Formula; Method; E_rel (start = 0) [eV]
Si: silicon with 4 O added and 1 Si removed, structure 6a5213; PBEsol; 0.95